DFT results

Within a mean-field microkinetic model on rev-vdW-DF2 (worse than guessing on published processes), a two-step thermal ALD recipe for Ru on Ru(0001) (Ru(η4-C4H6)(PhEt) → HCOOH) (doses: 10 Pa for 2 s then 100 Pa for 10 s, with 5 s purges, PhEt: ethylbenzene) (remark: this model missed its lab check; the precursor already loosens a ligand as it lands; the model has no sink for the precursor's carbon, so any that stays limits growth; no growth of Ru, with solid C favoured; that may be false, as this functional puts deposition too far uphill) is found to have a net GPC (Ru, 200 °C) of 0.00 atoms/nm².